According to r2SCAN meta-GGA, intermetallic Sr5Bi3 (P63/mcm, No. 193) (remark: the magnetic order is undecided) has a net magnetic moment μ of 0.12 μB/atom.